Calculated properties

With DFT-r2SCAN, we obtain for the (10-13) surface of LuTaP2 in P63/mmc an electron work function of 3.57 eV. Calculations on niobium diselenide (NbSe2) in P63/mmc with DFT-PBEsol yield a heat of formation of -0.89 eV/atom. Calculations on Y2C electride in R-3m with r²SCAN+D4 yield a ρ of 4.57 g/cm³, an energy relative to competing phases of -63 meV atom⁻¹ and a density of states at the Fermi energy of 0.41 per eV per atom. Calculations on RbBiO3 in Pm-3m with DFT-r2SCAN yield a current spin polarisation (positive for majority spin) of 0.00 %, a lowest Drude plasma frequency in any crystal direction of 2.52 eV, a plasma frequency maximized over polarization directions of 2.52 eV, a ρλ figure of merit of 32.0 10⁻¹⁶ Ω m², a resistivity times electron mean free path along the axis where the product is smallest of 32.0 10⁻¹⁶ Ω m² and a ρ_0λ along the worst transport axis of 32.0 10⁻¹⁶ Ω m². Calculations on cubic magnesium nitride (temperature: 300) with Boltzmann equation in the hybrid HSE06 yield an average fractional linewidth Γ/ω at room temperature from the HSE06 phonon BTE of 1.09 %. Calculations on KIn3S5 (potassium indium sulfide) in R32 with r²SCAN+rVV10 yield a heat of formation of -0.91 eV/atom. With strained cells' stresses (r²SCAN), we obtain for L21 TiRu2Si a longitudinal elastic constant supplied to AMSET of 465 GPa. With DFT-r2SCAN, we obtain for ScZrN2 in P4/nmm (spin-orbit: if heavy) a ρ_el-ph (T = 300 K, lowest-resistivity direction) of 14.44 μΩ·cm, an electrical resistivity anisotropy ratio (max/min) of 1.82, a phonon-limited resistivity at 77 K from the Ziman formula (r2SCAN, including any spin-orbit correction) of 1.14 μΩ·cm, a r2SCAN phonon-limited temperature coefficient of resistivity α at room temperature with any correction for spin-orbit coupling of 0.459 % per K, an electron transport relaxation time τ_tr at room temperature (Drude model, r2SCAN, incl. any SOC correction) of 8.3 fs and a r2SCAN plasma energy including any spin-orbit correction of 5.89 eV. Calculations on LaSnF (lanthanum tin fluoride) in P4/nmm with DFT-r2SCAN yield a net magnetic moment μ of 0.00 μB/atom. Calculations on the (001) face of alumina (Al2O3) in Pnma with DFT-r2SCAN yield an IP of 7.22 eV. Calculations on Mo8BS16Br3 in P-3 with DFT-HSE06 yield a calculated energy band gap of 1.54 eV. Calculations on Zr3CrSc3MgN8 in P2/m with DFT-r2SCAN yield a rigidity modulus of 164 GPa and a tensile modulus of 395 GPa.